Simulation summary

We ran DFT-PBEsol on TaCo3S4 (space group P-43m) (remark: not the ground state; doubtful: the run may have ended in a false, metastable or unconverged electronic or spin state) and found that its compression modulus is 35 GPa.
We ran DFT-PBEsol on Y2Ag3Pt3P2 (space group Fmm2) and found that its compression modulus is 128 GPa.
We ran PET-OMat-S (machine-learned potential) on Mg3Cu4Al (space group P4/mmm) and found that its compression modulus is 78 GPa.
We ran DFT-HSE06 on BaAg2 (space group P6/mmm) and found that its compression modulus is 31 GPa.
We ran SevenNet-0 (machine-learned potential) on SrGaB2S2O4 (space group P-1) (remark: doubtful: it relaxed to a cell whose proportions differ from the given one's by over 8%) and found that its compression modulus is 67 GPa.
When BeZn3S3Se (space group R3m) is calculated with DFT-PBEsol, the compression modulus is 78 GPa.
When Na2LaSbTe4 (space group P2/m) is calculated with DFT-PBEsol, the compression modulus is 30 GPa.
We ran DFT-PBEsol on MgCd2Pd3Zn2 (space group Immm) and found that its compression modulus is 119 GPa.
We ran PET-OMat-S (machine-learned potential) on CaAgYZn (space group P4mm) and found that its compression modulus is 45 GPa.
When Y6In3PN2 (space group C2/m) is calculated with DFT-PBEsol, the compression modulus is 79 GPa.
When MgGa2Te2Se2 (space group C2) is calculated with DFT-PBEsol, the compression modulus is 33 GPa.
We ran DFT-HSE06 on LaSc2NSe2 (space group P-3m1) and found that its compression modulus is 104 GPa.